DFT results

- non-crystalline Si–N (46 at.% Si and 54 at.% N, density 2.994 g/cm³): r²SCAN+rVV10 (remark: a learned potential made the glass) electronic dielectric constant 4.92, static dielectric constant 9.63
- non-crystalline Hf0.51Ti0.27Si0.22O2: r²SCAN+rVV10 (remark: a learned potential made the glass) electronic dielectric constant 4.05, static dielectric constant 16.8
- amorphous Ta51Al31Zr18 oxide: r²SCAN+rVV10 (remark: a learned potential made the glass) electronic dielectric constant 3.94, static dielectric constant 15.6
- non-crystalline Hf0.56Zr0.2La0.19Y0.05O1.88: r²SCAN+rVV10 (remark: a learned potential made the glass) electronic dielectric constant 4.41, static dielectric constant 22.4
- non-crystalline Si0.8Ge0.12P0.08O2.04: r²SCAN+rVV10 (remark: a learned potential made the glass; the cells have voids) electronic dielectric constant 2.19, static dielectric constant 3.97
- non-crystalline Si0.76Zr0.24O2: r²SCAN+rVV10 (remark: a learned potential made the glass; the cells have voids) electronic dielectric constant 2.60, static dielectric constant 6.60
- non-crystalline Si0.61Li0.25B0.14O1.555: r²SCAN+rVV10 (remark: a learned potential made the glass) electronic dielectric constant 2.28, static dielectric constant 5.08
- non-crystalline In0.8Zr0.12Hf0.08O1.6: r²SCAN+rVV10 (remark: a learned potential made the glass) electronic dielectric constant 4.45, static dielectric constant 18.2
- non-crystalline Hf0.46Si0.39La0.15O1.925: r²SCAN+rVV10 (remark: a learned potential made the glass) electronic dielectric constant 3.44, static dielectric constant 12.5
- non-crystalline Al0.64Si0.36O1.68: r²SCAN+rVV10 (remark: a learned potential made the glass) electronic dielectric constant 2.59, static dielectric constant 6.73
- non-crystalline hafnium aluminum oxynitride (Al/(Hf+Al) = 0.41, N/(N+O) = 0.46): r²SCAN+rVV10 (remark: a learned potential made the glass) electronic dielectric constant 4.94, static dielectric constant 19.4
- non-crystalline Na2O–K2O–BaO–P2O5 (14.7 mol% Na2O, 16.2 mol% K2O, 18.4 mol% BaO, 50.7 mol% P2O5): r²SCAN+rVV10 (remark: a learned potential made the glass) electronic dielectric constant 2.35, static dielectric constant 6.90